Simulation summary

compound  system  functional  remark  In 1s binding energy shift in the initial-state approximation, relative to the In mean in the pristine film [eV]  change in the atom's initial-state In 1s binding energy on introducing the defect [eV]
a-InZnO (In:Zn = 2:1)  In atom (bonded to 5 O; to 4 O without the defect; 2.71 Å from the defect) at interstitial H (charge -1; as a hydroxyl; nearest metals In at 2.4 Å, In at 2.5 Å, Zn at 2.6 Å, In at 2.7 Å and In at 2.8 Å)  DFT (r2SCAN)  not checked against measurements; a learned potential made the glass; it may ionize in a larger cell; metals trap two of the electrons, and in HSE06 such forms are almost never as stable as charge +1; includes a lasting rearrangement of the glass; without the cell's charged background, about 0.2 eV higher per unit of positive charge; with the core hole its sign may differ  0.01  -0.16